Calculated properties

| Compound | Symmetry | Functional | Theoretical maximum bandgap in the neighbourhood of the Fermi energy [eV] | Theoretical energy of the lowest unoccupied state relative to the highest occupied state [eV] |
|---|---|---|---|---|
| trigonal Mo2S2TeSe | P3m1, No. 156 | rev-vdW-DF2 | 0.262 | 0.262 |
| trigonal ordered MoS1.5Te0.5 | P3m1, No. 156 | HSE03 | 0.428 | 0.428 |